Computed values

Si$_{2}$CGe (Fmm2, orthorhombic) by PBEsol → mean atomic volume 16 Å^3/atom
VNbO$_{5}$ (P2$_{1}$/m, monoclinic) by r2SCAN+D3(BJ) → mean shortest distance from V to any other atom 1.650 Å, mean shortest distance from Nb to any other atom 1.703 Å
Mg2CaBN3 (P63/mmc) by r2SCAN (remark: doubtful: the gap is so narrow that the bands may be crossed or inverted) → calculated minimum vertical band gap 1.163 eV
HgCd$_{2}$SeTe$_{2}$ (Cm, monoclinic) by r2SCAN → formation enthalpy -0.5 eV per atom